DFT results

According to HSE12s, the (110) Bi2SnZn surface (space group I-42d) (t_film = 4.6 Å) has an ionization energy of 4.77 eV.

At the r²SCAN+rVV10 level, the (110) surface of Fr2NiCl6 (space group Fm-3m) (10.9 Å film) shows an ionization energy of 6.91 eV.

According to HSE06, the (11-20) NiCsBr3 surface (space group P63/mmc) (t_film = 11.1 Å) has an ionization energy of 6.57 eV.

According to HSE06, the (100) AuK5Cl4 surface (space group C2/m) (t_film = 12.9 Å) has an ionization energy of 3.88 eV.

According to GAM, the (100) CdBa2P2 surface (space group Cmc21) (t_film = 8.9 Å) has an ionization energy of 3.29 eV.

At the vdW-DF-C09 level, a 2D form of SnZrHf2S8 (space group Pm) (2 monolayers) shows an ionization energy of 6.56 eV.

At the rVV10 level, a 2D form of WSeTe (space group Pmmn) (1L) shows an ionization energy of 4.94 eV.

According to r2SCAN, the (100) ordered CuIn0.5Al0.5SSe surface (space group C2) (t_film = 8.3 Å) has an ionization energy of 4.95 eV.

According to r2SCAN, the (001) surface of KAl2NbO6 (space group C2/c) (11.3 Å film) has an ionization energy of 5.98 eV.

At the HISS level, the (100) TaNa3S4 surface (space group I-42m) (t_film = 6.2 Å) shows an ionization energy of 6.39 eV.

According to rVV10, a 2D form of ordered W0.4Mo0.6SSe (space group Cm) (2 monolayers) (remark: doubtful) has an ionization energy of 5.46 eV.

At the HSE12s level, the (110) Co2Ge3O8 surface (space group C2/m) (t_film = 14.7 Å) shows an ionization energy of 8.09 eV.

According to mTASK, a neutral Te-on-Se antisite in a sheet of Sb2SeTe2 (cell size N_atoms = 20) (remark: doubtful) has an ionization energy of 5.07 eV.

According to HSE06, the (10-10) SrSiV2O8 surface (space group P-3) (t_film = 9.2 Å) has an ionization energy of 9.54 eV.

According to HSE06, the (001) LiO surface (space group Pnma) (t_film = 12.3 Å) has an ionization energy of 4.97 eV.

According to HLE16, the (100) surface of Cd5STe4 (space group I-4m2) (9.0 Å film) has an ionization energy of 6.73 eV.

According to HSE06, a (010)-oriented slab of TiSiO4 (with a thickness of about 9 Å, orientation given in the ordered crystal's own axes) has an ionization energy of 8.93 eV.

At the HSEsol level, a 2D form of CdCaI4 (space group C2/m) (2 monolayers) shows an ionization energy of 7.25 eV.

According to PBEsol, the (001) surface of CsKO (space group C2/m) (13.5 Å film) has an ionization energy of 2.02 eV.

According to HSE06, the (010) surface of CaAs2 (space group Pnma) (7.6 Å film) has an ionization energy of 4.27 eV.

According to r²SCAN+D3(BJ), a 2D form of PtSnSSe3 (space group Cm) (1L) (remark: doubtful) has an ionization energy of 5.95 eV.

At the HSE06@PBE level, a 2D form of ordered In0.5Ga0.5Se (space group P3m1) (2 monolayers) shows an ionization energy of 6.08 eV.

At the HSEsol+SOC level, the (010) BaHOBr surface (space group Pnma) (t_film = 8.6 Å) shows an ionization energy of 6.91 eV.

According to r2SCAN, a (100)-oriented slab of Zn2BeTe3 (roughly 8 Å in thickness, corresponding to a {110} face of the cubic parent) has an ionization energy of 5.46 eV.